DFT results

According to DFT-r2SCAN, Gd₄IrIn (F4̄3m) has a bulk modulus B of 65 GPa.
At the DFT-r2SCAN level, Ca₂ZnWO₆ (C2/m) shows a G of 62.3 GPa, a Young's modulus (Y) of 165 GPa, a transverse contraction ratio of 0.32, a crystallographic density Dx of 6.02 g/cm³, a hydrostatic bulk modulus of 153 GPa and a universal anisotropy factor AU of 0.31.
At the r2SCAN+U shifted to the HSE06 gap level, CsUCl₅ (C2/c) shows a RI at 589 nm (14° from the c axis) of 1.69, an index of refraction at 39° to the a-axis for a wavelength of 589 nm of 1.74 and a b-axis refractive index at 589 nm of 1.75.
According to DFT-r2SCAN, TlMgF₃ fluoroperovskite has a rate of change of the band gap with pressure of -18.5 meV/GPa, a calculated slope of Eg versus the natural logarithm of volume of 1.49 eV, a calculated rate of change of the minimum vertical gap with the natural logarithm of volume of 0.97 eV and a hydrostatic bulk modulus of 80.4 GPa.
At the r2SCAN+rVV10 level, NbSeS (R3m) shows a maximum spin moment within an atomic sphere of 0.45 Bohr magnetons.
According to DFT-r2SCAN, NbV5Ga6 (P2/m) has a resistivity × MFP, worst axis of 24.4 ×10⁻¹⁶ Ω m².
According to r2SCAN+U, Eu₂VMoO₆ (P1̄) has a V–O nearest-neighbor distance of 1.96 Å, a Mo–O nearest-neighbor distance of 2.00 Å and a Eu–O nearest-neighbor distance of 2.40 Å.
At the DFT-r2SCAN level, YMg₅Pd (Cmcm) shows a reflectivity at 450 nm of 71 %, a reflectivity at 550 nm of 72 %, a reflectivity at 633 nm of 73 % and a reflectivity at 650 nm of 74 %.
At the DFT-r2SCAN level, CoSbS₃ (Pnma) shows an effective mass of electrons along the crystallographic a axis of 0.70 m₀, a b-axis electron effective mass of 1.0 m₀ and a c-axis electron effective mass of 2.2 m₀.
According to DFT-r2SCAN, Ta₅Mo₄Au (P4/mmm) has a Ta 5d PDOS per atom integrated over occupied states of 3.9, an occupied Ta 5d band centre relative to EF of -2.29 eV, a Mo 4d PDOS per atom integrated over occupied states of 5.4, an occupied Mo 4d band centre relative to EF of -2.16 eV, an Au 5d PDOS per atom integrated over occupied states of 9.4 and an occupied Au 5d band centre relative to EF of -5.67 eV.
At the DFT-r2SCAN level, La₁₅Y₄In (P4/mmm) shows a La–In nearest-neighbor distance of 3.64 Å, a shortest La–La bond length of 3.64 Å and a La–Y nearest-neighbor distance of 3.69 Å.
At the DFT-r2SCAN level, CeAlSi2 (P-3m1) shows a maximum spin moment within an atomic sphere of 0.90 Bohr magnetons.